{"compound": "surface reaction Ta(CH₃OH)(NH₂)* → Ta(NH₂)* + CH₃OH* on the N termination of ε-phase TaN(10-11)", "method": "rev-vdW-DF2", "Ta-O bond length in the transition state (breaking bond) [Å]": 3.22, "abs(ν_imag) at the TS, rigid slab [cm-1]": 119, "net adsorbate charge at the transition state from Bader analysis [e]": 0.74, "zero-point energy contribution to the forward activation barrier [eV]": -0.07}